According to hybrid DFT (HSE06), triclinic InGa3S2Te4 (P1) (remark: doubtful: it includes the strain energy of another functional's geometry) has a Ga2STe2–In2STe2 mixing energy (Cc endmembers as reference) of 3.183 meV atom⁻¹. At the hybrid DFT (HSE06) level, monoclinic InGaSTe2 (Cc) (remark: doubtful: it includes the strain energy of another functional's geometry) shows a Ga2STe2–In2STe2 mixing energy (Cc endmembers as reference) of 0.617 meV atom⁻¹.